Within a fit to the RPA's screening (on r2SCAN's bands), KCdP (P-6m2) is found to have an inverse range of the screening of 1.14 Å⁻¹.
RbBaPS4 (Pnma, No. 62) was studied in a fit to the RPA's screening (on r2SCAN's bands), where its inverse range of the screening equals 1.24 Å⁻¹.
LiBaSb (P63/mmc) was studied in a fit to the RPA's screening (on r2SCAN's bands), where its inverse range of the screening equals 1.11 Å⁻¹.
Within a fit to the RPA's screening (on r2SCAN's bands), CsLiHg2Br6 (P1, No. 1) is found to have an inverse range of the screening of 1.17 Å⁻¹.